Calculated properties

Within r²SCAN, CsRuHgAs (P4/nmm) is found to have a signed distance to the hull of all other phases (positive above) of -5 meV per atom and a N(E_F) of 0.58 per eV per atom.
Within GGA-PBEsol, Sc4Zr4Pt7Cu (P4/mmm) is found to have a V/N of 17.7 Å³/atom.
Within HSE, Hg3Ge3Si5O17 (C2) is found to have a calculated smallest direct band-gap energy E_g,dir of 2.56 eV.
Li6BaCu3 (P6/mmm) was studied in r²SCAN, where its magnetic moment per atom equals 0.00 μB per atom.
DyGa2 (P6/mmm) was studied in r2SCAN, Reuss's bound at 300 K, where its Reuss bulk modulus K_R at 300 K (r2SCAN) equals 77.5 GPa.
Within r²SCAN, Cs2Y2W3O13 (C2/c) is found to have a static relative permittivity of 7.8.
Within PBEsol, quasi-harmonic to first order, Zr5Sb3As (P6_3/mcm) is found to have an average linear thermal expansion coefficient at 300 K (PBEsol) of 10.4 10⁻⁶/K, a PBEsol mean coefficient of linear thermal expansion (CLTE) between 300 and 1000 K of 10.9 10⁻⁶/K, a GGA-PBEsol mean Grüneisen coefficient at 300 K of 1.95 and a PBEsol temperature derivative of pressure at constant volume at 300 K of 3.78 MPa/K.
tetragonal KN3 (I4/mcm) was studied in DD-r2SCANH, where its calculated band gap E_g equals 7.67 eV.